Computed values

monoclinic HfO2 (P21/c), Sc on Hf's site next to interstitial H, charge +1, spin 1/2, about C1 symmetry, nucleus: Hf with 7 O at 2.02 to 2.26 Å, 2.15 Å from the atom with the most spin
functional: PBEsol on HSE06 geometries
N↑ − N↓ in the atom's Voronoi cell: -0.009 electrons

4H-silicon carbide (#186), substitutional Cd on the Si site, 4H polytype, charge 0, spin 1, on the hexagonal site of Si, about Cs symmetry, nucleus: Si with 4 C at 1.86 to 1.89 Å, 1.86 Å from the atom with the most spin
functional: HSE06
N↑ − N↓ in the atom's Voronoi cell: 0.009 electrons
s-projected spin magnetization within the atom's PAW sphere: -0.002 electrons
PAW-sphere p spin population of the atom: -0.003 electrons
d contribution to the site's PAW-sphere spin magnetisation: 0.009 electrons